amorphous Si3N4 with 4.3×10¹⁴ cm⁻² NH2 and 4.3×10¹⁴ cm⁻² NH, reaction N-H* + MoO2Cl2 → N-MoO2Cl* + HCl at a full inhibitor layer of CF3COOH (bound by CF3COOH + NH2* → C2O2F3* + NH3; 3.4 per nm²), less one molecule per cell,, supercell area 1.16 nm², p_gas = 10 Pa | transition-state theory on r2SCAN+rVV10 (remark: not checked against measurements; its edge-sharing tetrahedra may be unusually reactive; one patch of a glass that a learned potential made; the slab has a lower form; with estimated vibrations) | log10 of the net rate per site in s⁻¹, ignoring competing reactions (250 °C) -2.1 | log10 of the net rate per site in s⁻¹, ignoring competing reactions (400 °C) -1.8 | log10 of the net rate per site in s⁻¹, ignoring competing reactions (550 °C) -1.6
amorphous HfO2 with 6.7×10¹⁴ OH/cm², reaction O-H* + HfCl4 → O-HfCl3* + HCl at a full inhibitor layer of CF3COOH (bound by CF3COOH + OH* → C2O2F3* + H2O; 4.2 per nm²), less one molecule per cell,, supercell area 1.19 nm², p_gas = 10 Pa | transition-state theory on rev-vdW-DF2//r2SCAN+rVV10 (remark: not checked against measurements; from a constrained structure, not a true saddle; one patch of a glass that a learned potential made; the products lie above the transition state; with estimated vibrations) | log10 of the net rate per site in s⁻¹, ignoring competing reactions (150 °C) -4.5 | log10 of the net rate per site in s⁻¹, ignoring competing reactions (250 °C) -3.3 | log10 of the net rate per site in s⁻¹, ignoring competing reactions (350 °C) -2.5
amorphous Al2O3 with 7.2 OH per nm², reaction O-H* + Hf(NMe2)4 → O-Hf(NMe2)3* + HNMe2 (Hf(NMe2)4 = tetrakis(dimethylamido)hafnium) at a full inhibitor layer of bis(dimethylamino)dimethylsilane (bound by SiMe2(NMe2)2 + H* → SiC4H12N* + C2H7N; 1.8 per nm²), less one molecule per cell,, 1.11 nm² cell, gas at 10 Pa | transition-state theory on optB88-vdW//r2SCAN+rVV10 (remark: not checked against measurements; crowded by its periodic images; one patch of a glass that a learned potential made; other bonds change too; the slab has a lower form; with estimated vibrations) | log10 of the net rate per site in s⁻¹, ignoring competing reactions (150 °C) 4.1 | log10 of the net rate per site in s⁻¹, ignoring competing reactions (250 °C) 4.1 | log10 of the net rate per site in s⁻¹, ignoring competing reactions (350 °C) 4.0
hydroxylated monoclinic ZrO2(-111), with 4.5 bridging OH per nm², reaction O-H* + MoOCl4 → O-MoOCl3* + HCl, 1.33 nm² cell, gas at 10 Pa | transition-state theory on rev-vdW-DF2//r2SCAN+rVV10 (remark: this method missed its lab check on sticking probabilities; a lower path may exist; includes a rearrangement of the surface; the adsorbed product is no minimum) | log10 of the net rate per site in s⁻¹, ignoring competing reactions (150 °C) 4.2 | log10 of the net rate per site in s⁻¹, ignoring competing reactions (250 °C) 4.2 | log10 of the net rate per site in s⁻¹, ignoring competing reactions (350 °C) 4.1 | log10 of the net rate per site in s⁻¹, ignoring competing reactions (450 °C) 4.1
clean molybdenum (110) surface, reaction MoOCl4 → MoOCl3* + Cl* at a full inhibitor layer of butanethiol (bound by BuSH → C4H9S* + ½ H2; 5.9 per nm²), less one molecule per cell,, supercell area 1.54 nm², p_gas = 10 Pa | transition-state theory on optB88-vdW//r2SCAN+rVV10 (remark: not checked against measurements; an unconfirmed saddle; its electronic state is in doubt; the inhibitors move aside, over an unknown barrier; the product can fall back, so it assumes a further step that takes 1 s; with estimated vibrations) | log10 of the net rate per site in s⁻¹, ignoring competing reactions (250 °C) 0.9 | log10 of the net rate per site in s⁻¹, ignoring competing reactions (400 °C) 0.7 | log10 of the net rate per site in s⁻¹, ignoring competing reactions (550 °C) 0.6
amorphous SiO2 with 4.1×10¹⁴ OH/cm², reaction [C2H5O]* + MoO2Cl2 → Cl* + [C2H5O]MoO2Cl at a full inhibitor layer of ethanol (bound by EtOH + OH* → C2H5O* + H2O; 3.4 per nm²), supercell area 1.45 nm², p_gas = 10 Pa | transition-state theory on r2SCAN+rVV10 (remark: not checked against measurements; an unconfirmed saddle; one patch of a glass that a learned potential made; the slab has a lower form; with estimated vibrations) | log10 of the net rate per site in s⁻¹, ignoring competing reactions (250 °C) -6.4 | log10 of the net rate per site in s⁻¹, ignoring competing reactions (400 °C) -5.2 | log10 of the net rate per site in s⁻¹, ignoring competing reactions (550 °C) -4.4
clean (100)-oriented TiN surface, reaction Mo(cht)(CO)3 → C10H7MoO3* + H* (by C-H scission, on the surface's metal atoms; Mo(cht)(CO)3 = tricarbonyl(cycloheptatriene)molybdenum) at a full inhibitor layer of butanethiol (bound by BuSH → C4H9S* + ½ H2; 5.6 per nm²), less one molecule per cell,, supercell area 1.78 nm², p_gas = 10 Pa | transition-state theory on rev-vdW-DF2//r2SCAN+rVV10 (remark: not checked against measurements; from a constrained structure, not a true saddle; the final products' energy is unknown; the inhibitors move aside, over an unknown barrier; the reference layer relaxed to a lower form; with estimated vibrations) | log10 of the net rate per site in s⁻¹, ignoring competing reactions (150 °C) -38.8 | log10 of the net rate per site in s⁻¹, ignoring competing reactions (250 °C) -32.0 | log10 of the net rate per site in s⁻¹, ignoring competing reactions (350 °C) -27.4
clean ruthenium (0001) surface, reaction [C2H5S]* + HfCl4 → Cl* + [C2H5S]HfCl3 at a full inhibitor layer of ethanethiol (bound by EtSH → C2H5S* + ½ H2; 6.3 per nm²), supercell area 1.57 nm², p_gas = 10 Pa | transition-state theory on rev-vdW-DF2//r2SCAN+rVV10 (remark: not checked against measurements; from a constrained structure, not a true saddle; with estimated vibrations) | log10 of the net rate per site in s⁻¹, ignoring competing reactions (150 °C) -20.1 | log10 of the net rate per site in s⁻¹, ignoring competing reactions (250 °C) -16.4 | log10 of the net rate per site in s⁻¹, ignoring competing reactions (350 °C) -13.8
clean copper (111) surface, reaction SiMe2(nOct)(NMe2) → C12H28NSi* + H* (by C-H scission; SiMe2(nOct)(NMe2) = (dimethylamino)dimethyl(octyl)silane), supercell area 1.48 nm², p_gas = 10 Pa | transition-state theory on r2SCAN+rVV10 (remark: this method missed its lab check on sticking probabilities; assumes that the H is carried off; crowded by its periodic images) | log10 of the net rate per site in s⁻¹, ignoring competing reactions (150 °C) -0.2 | log10 of the net rate per site in s⁻¹, ignoring competing reactions (250 °C) 2.1 | log10 of the net rate per site in s⁻¹, ignoring competing reactions (350 °C) 1.9 | log10 of the net rate per site in s⁻¹, ignoring competing reactions (450 °C) 1.1
amorphous TiO2 with 4.1 OH per nm², reaction HfCp2Me2 → Hf(C5H5)2Me* + Me* (HfCp2Me2 = bis(cyclopentadienyl)dimethylhafnium), 1.46 nm² cell, gas at 10 Pa | transition-state theory on optB88-vdW//r2SCAN+rVV10 (remark: r2SCAN+rVV10 missed its lab check on sticking probabilities; a lower path may exist; one patch of a glass that a learned potential made; the product can fall back, so it assumes a further step that takes 1 s; with estimated vibrations) | log10 of the net rate per site in s⁻¹, ignoring competing reactions (150 °C) 2.1 | log10 of the net rate per site in s⁻¹, ignoring competing reactions (250 °C) -1.0 | log10 of the net rate per site in s⁻¹, ignoring competing reactions (350 °C) -3.5 | log10 of the net rate per site in s⁻¹, ignoring competing reactions (450 °C) -5.2
bare W(110), reaction Mo(CO)6 → Mo(CO)5* + CO* at a full inhibitor layer of butanal (bound by butanal → C4H7O* + ½ H2; 4.0 per nm²), 1.48 nm² cell, gas at 10 Pa | transition-state theory on r2SCAN+rVV10 (remark: not checked against measurements; from a constrained structure, not a true saddle; the inhibitors move aside, over an unknown barrier; the product can fall back, so it assumes a further step that takes 1 s; with estimated vibrations) | log10 of the net rate per site in s⁻¹, ignoring competing reactions (150 °C) -10.8 | log10 of the net rate per site in s⁻¹, ignoring competing reactions (250 °C) -9.3 | log10 of the net rate per site in s⁻¹, ignoring competing reactions (350 °C) -9.6